DFT results

Q: What does r2SCAN give for an O atom (bonded to 1 Ga and 2 Zn; 3.85 Å from the defect) at an O vacancy (charge +2; the missing O was bonded to 1 In and 3 Zn; nearest metals Zn at 2.2 Å, In at 2.4 Å, Zn at 2.8 Å, Ga at 3.0 Å and Zn at 3.0 Å) in a-InGaZnO (In:Ga:Zn = 1:3:6) (remark: not checked against measurements; a learned potential made the glass; without the cell's charged background, about 0.2 eV higher per unit of positive charge; with the core hole its sign may differ)?
A: The initial-state O 1s binding-energy shift (relative to its element's mean in the defect-free film) is -0.07 eV and the initial-state O 1s binding-energy shift (relative to the same atom without the defect) is 0.24 eV.

Task: estimate the r2SCAN result for an O atom (neighbours Ga at 1.84 Å (which has 4 O), Zn at 1.98 Å (4 O), Zn at 2.15 Å (4 O), In at 2.20 Å (5 O)) in melt-quenched amorphous InGaZnO4 (quench rate 270 K/ps) (quenched sample no. 2, free of defects) (remark: not checked against measurements; a learned potential made the glass).
Answer: initial-state O 1s binding-energy shift (relative to its element's mean in the defect-free film) 0.36 eV